{"formula": "interstitial H in amorphous In-Sn-Zn-O with an In:Sn:Zn atomic ratio of 1:1:1", "case": "charge: +1, species: hydroxyl, metal neighbors of O: Zn 2.09 Å, Sn 2.17 Å, In 2.24 Å, H to next O: 2.51 Å", "xc": "r²SCAN", "remark": "a learned potential made the glass; this method's wavenumbers just missed their lab check", "O-H stretching vibration wavenumber without anharmonic correction [cm-1]": 3710, "bond length d(O-H) [Å]": 0.968, "Bader charge of H [e]": 0.58}